Simulation summary

compound	symmetry	method	T_lum (film thickness 10 nm) [%]
AgCoSe4	P2/m	r2SCAN	32